[ωB97M-V//ωB97X-D3(BJ)] the gas-phase protolysis WCl4F + HF → WCl3F2 + HCl (remark: this method missed its lab check on transition metals' reaction enthalpies; strong spin-orbit coupling is left out): H(products) − H(reactants) at 298 K = -20.0 kJ mol⁻¹, Gibbs free energy of reaction at 100 °C and 1 bar = -21.1 kJ mol⁻¹, Gibbs free energy of reaction at 200 °C and 1 bar = -21.5 kJ mol⁻¹, Gibbs free energy of reaction at 300 °C and 1 bar = -21.8 kJ mol⁻¹, Gibbs free energy of reaction at 400 °C and 1 bar = -22.2 kJ mol⁻¹
[PBEsol on r²SCAN+rVV10 geometries] a shorted capacitor of polar (Pca21) Hf0.5Zr0.5O2 (001) between O-ended IrO2(100) electrodes, 8 cation planes thick, ordered alloy, rutile IrO2 strained to fit the film, abrupt single-domain model, polarization counted from cubic fluorite, with 1/2 O removed for each outermost cation at its top interface, polarized toward the top interface (remark: the same calculation in HSE06 missed its lab check; an electrode reconstructed; the film became distorted at an interface): electron barrier height for polarization directed away from the interface = 3.14 eV, E_C − E_F at the interface that the polarisation points towards = 1.42 eV, Φ_p (P pointing away from the interface) = 0.90 eV, Schottky barrier for holes Φ_Bp (P toward the contact) = 2.62 eV
[DFT (r2SCAN)] hafnium boride HfB2 in P6/mmm, #191, Na diffusion via vacancies, on Hf's site, paired with a vacancy of Hf (remark: not checked against measurements; may not be converged with the cell's size): E_b(solute–vacancy), with E_b > 0 for attraction = -0.58 eV
[hybrid DFT (HSE06)] gallium nitride GaN, P_N–Ga_i center, net spin 0 μB at charge +3 and 1 μB at charge +2, in a metastable form at charge +2 (remark: one charge is never the lowest (negative U); such values missed their lab check): photoluminescence linewidth at 0 K for recombination of a valence-band hole with the defect in charge state +2 = 0.43 eV
[DD-PBE0 on HSE06 geometries] monoclinic ZrO2 in P21/c, #14, F_O–F_O center, charge +1, spin 1/2, on the O site with 3 Zr at a mean 2.09 Å and the O site with 3 Zr at a mean 2.09 Å, about C1 symmetry, nucleus: Zr with 7 O at 2.07 to 2.30 Å, 3.33 Å from the atom with the most spin: spin density integrated over the atom's Voronoi cell = 0.045 electrons
[DFT (r2SCAN)] regular Si atom (as a self-trapping site) near the interface of SiO2 on Si3N4, 5.4 Å into the amorphous Si3N4 from interface 1, at a site bonded to 4 N (remark: one site in one model; the carrier is trapped on other atoms nearby; not converged with the cell's size; the same calculation in HSE06 missed its lab check): effective Hubbard correlation energy U of the defect at charge -1 = 0.87 eV
[TASK on r²SCAN geometries] Ge-doped InN (P63mc, 2.78% of In sites substituted, 8.9×10²⁰ cm⁻³), periodic array of neutral dopants, at the undoped r2SCAN lattice, no spin-orbit coupling (remark: not checked against measurements): electron–dopant coupling strength (RMS matrix element × cell volume, Δk = 0.55 Å⁻¹, 1.44 eV from the CB edge) = 40 eV Å³
[r²SCAN+rVV10] hydroxylated monoclinic HfO2(-111) slab carrying 2.3 bridging and 2.3 terminal OH groups per square nanometer, band of the bend of OH bonded to two Hf (the highest in wavenumber of 5 such; one mode per cell) at the reacting site before the step O-H* + RuCp2 → O-Ru(C5H5)* + CpH, 1.3 nm² cell (remark: such values missed their lab check in r2SCAN+rVV10): harmonic wavenumber = 1083 cm⁻¹, harmonic freq. (deuterated, H → D) = 786 cm⁻¹